{"formula": "RbInS2", "sg": "I-42d", "case": "at 4.5 GPa", "xc": "HSE06@PBE", "theoretical energy band gap [eV]": 2.83}